DFT results

a rearranged form of fluorinated monoclinic ZrO2(-111), with F, after replacing 1.5 O per nm² by 2 F each, 1.33 nm² cell
functional: r2SCAN+rVV10
remark: a rebuilt layer, which a real surface needn't reach
shift of the vacuum level from the unmodified surface (against the potential deep in the slab): -0.49 eV

rutile-type TiO2(110) slab with 2.6 HF per nm² adsorbed on its originally bare surface, 1.15 nm² cell
functional: HSE06//r2SCAN+rVV10
remark: a rebuilt layer, which a real surface needn't reach; sensitive to the slab's thickness
shift of the vacuum level from the unmodified surface (against the potential deep in the slab): 0.10 eV